First-principles data

hexagonal YMn6Sn6 (P6/mmm, No. 191), +1.2% uniaxial strain along [0001] | PBE | mean transverse strain: -0.174 %
rhombohedral AlP (R-3m, No. 166), at 12 GPa | HSE06@PBE | calculated band gap: 1.01 eV; vs measured: AlP (phase not stated) at ambient pressure: band gap 2.45 eV (approximate)
tetragonal La2FeAlO6 (P4/mmm, No. 123) | CHGNet 0.3.0 (machine-learned potential) | bulk modulus: 164 GPa
orthorhombic TaNbS5 (Cmcm, No. 63) | PBE | density: 2.988 g/cm³ | mean distance to the nearest neighbour: 2.331 Å | lattice constant a: 9.195 Å | lattice constant b: 11.41 Å | lattice constant c: 9.195 Å | mean distance from the S site to its 2 nearest neighbours: 2.351 Å
monoclinic Bi2Sb2S3Te3 (Cm, No. 8), -0.75% uniaxial strain along [010] | PBE+D3(BJ) (remark: doubtful: the gap is so narrow that the bands may be crossed or inverted) | calculated band gap: 0.10 eV
rutile HfO2 (P42/mnm) | PBEsol | density: 9.444 g/cm³ | mean distance to the nearest neighbour: 2.076 Å | lattice constant a: 4.811 Å | lattice constant c: 3.198 Å | shortest distance from Hf to another atom: 2.076 Å; vs measured: HfO2 (phase not stated): density 10.2 g/cm³
cubic NaBr (F-43m, No. 216) | PBEsol | static permittivity: 3.9; vs measured: NaBr (NaCl type, Fm-3m): static permittivity 6.4 (infrared reflectivity oscillator fit)
hexagonal Nd3NiB3C3 (P63/m, No. 176) | PBE | volume: 18.6 Å³/atom
Ruddlesden-Popper Ba2PbO4 (I4/mmm, No. 139) | CHGNet 0.3.0 (machine-learned potential) | shear modulus (Hill average): 31.95 GPa | Young's modulus (Hill average): 85.24 GPa | elastic constant C11: 136.6 GPa | elastic constant C12: 43.79 GPa | elastic constant C13: 65.25 GPa | elastic constant C33: 154.1 GPa
monoclinic SnGe2SiO8 (C2/m, No. 12) | LDA (remark: doubtful: it includes the strain energy of another functional's geometry) | energy of formation: -2.25 eV/atom
tetragonal Ge2ZrSnO6 (I4mm, No. 107), at 6 GPa | r2SCAN | volume: 13.1 Å³/atom
Bi2Te2S (R-3m), +1.2% biaxial strain in the (0001) plane | PET-OMAD-S+D3(BJ) (machine-learned potential) (remark: without LO-TO splitting) | top optical phonon: 199 cm-1
PdAg2Cu3Sn2 (Pm), -2.4% uniaxial strain along [100], other dimensions held | TPSS | calculated band gap: 0.00 eV
PdHg2Zn (Pmm2), -1.5% biaxial strain in the (001) plane | PBE | density of states within about 0.2 eV of the Fermi level: 0.348 states/eV per atom
tetragonal InAlP2 (P-4m2, No. 115), -1% uniaxial strain along [001] | PBEsol | mean transverse strain: 0.350 %
monoclinic Ag2Cu3Al3 (C2/m, No. 12), at 6 GPa | PET-OMat-S (machine-learned potential) | volume: 13.9 Å³/atom
orthorhombic ScPb2NbO6 (Pmm2, No. 25), -1.6% uniaxial strain along [010] | TPSS | hole mass (harmonic mean over directions): 0.536 m_e | energy relative to the unstrained cell: 2.187 meV/atom | uniaxial stress, positive in tension: -2.926 GPa
Sb2Te3 (C2/c) | r2SCAN+D3(BJ) | energy of formation: 0.01 eV/atom; vs measured: Sb2Te3 (rhombohedral, R-3m): formation enthalpy -56.5 kJ/mol (298 K)
alpha-quartz BeF2, +0.75% biaxial strain in the (0001) plane | HSE06@PBE | calculated smallest direct gap: 10.81 eV
rhombohedral TiCr3O6 (R3, No. 146), -1% uniaxial strain along [1-100] | PBEsol | lattice constant c: 13.88 Å | density: 5.246 g/cm³ | mean distance to the nearest neighbour: 1.944 Å | shortest distance from Cr to its first shell of neighbours: 1.940 Å | longest distance from Cr to its first shell of neighbours: 2.015 Å | mean transverse strain: 0.352 %
Pb2TiSnO6 (P4mm), +1% uniaxial strain along [001] | PBEsol | lattice constant a: 3.981 Å | lattice constant c: 8.256 Å | density: 8.593 g/cm³ | mean distance to the nearest neighbour: 2.076 Å | shortest distance from O to its first shell of neighbours: 1.809 Å | longest distance from O to its first shell of neighbours: 2.148 Å
hexagonal ZnO (P63mc, No. 186) | HSE06@PBE | calculated band gap: 2.47 eV; vs measured: ZnO (phase not stated): band gap 3.2 eV (probably optical gap)
thortveitite-type In2Si2O7, +2% biaxial strain in the (001) plane, other dimensions held | PBEsol | energy relative to the unstrained cell: 9.630 meV/atom | mean in-plane stress, positive in tension: 6.541 GPa
trigonal MgSnN2 (P3m1, No. 156), on the lattice of MgGeN2 | r2SCAN (remark: without LO-TO splitting) | top optical phonon: 783 cm-1